First-principles data

A surface Hf atom (bonded to 6 O, and to I of the adsorbate; 1.6 Å below the adsorbate-free surface's top heavy atom) beside intact adsorbed EtI on hydroxylated (-111) surface of monoclinic HfO2 with 2.3 terminal and 2.3 bridging OH groups per nm² (adsorbed at a surface density of 0.76 × 10¹⁴ per cm²) was studied in HSE06 ΔSCF on r²SCAN+rVV10 geometries (remark: its lab check passed, but had no case like this; its calibration, in a metal, may not carry over; less sure for a transition metal in a compound), where its Hf 4f7/2 core-level binding energy (CLBE, from the surface's pre-adsorption vacuum level, aligned to one measured peak) equals 21.56 eV.